First-principles data

CaMn₆GaGe₅ (P6̄m2) by DFT (r2SCAN) => density 6.52 g/cm³, energy above competing phases 69 meV/atom, cohesive energy 3.60 eV/atom, states at Fermi level 0.42 per eV per atom